bare W(110) surface, methoxo(methyl)bis(methylcyclopentadienyl)hafnium adsorbed on a full inhibitor layer of butanethiol (bound by BuSH → C4H9S* + ½ H2; 6.1 per nm²), 1.48 nm² of surface per supercell; rev-vdW-DF2//r2SCAN+rVV10 (remark: not checked against measurements); molecular adsorption energy (negative if bound) -0.49 eV